With r²SCAN, we obtain for the tetragonal polymorph of HfO<sub>2</sub> (P42/nmc) with 3.12% of its cation sites taken by La and 3.12% by P (relaxed lattice parameters and positions (zero stress), one Hf<sub>30</sub>LaPO<sub>64</sub> SQS, no configurational averaging) (remark: the same calculation in r2SCAN+rVV10 missed its lab check; the tetragonal cell is distorted, and is tetragonal only on average) a total energy difference with respect to the polar Pca2_1 polymorph of -10.8 meV per formula unit.